First-principles data

| Formula | Symmetry | Theory | Computed smallest valence-to-conduction band separation at the same k-point [eV] |
|---|---|---|---|
| lithium aluminum tantalum oxide (Li$_2$AlTaO$_5$) | P4/nmm, tetragonal | DFT-HSE06 | 6.49 |